compound & space group & method & calculated direct gap E_g^dir [eV] & calculated E_g^SOC [eV] \\
\hline
RaCuFeF7 & C2 & HSE06 & 4.30 & 4.29 \\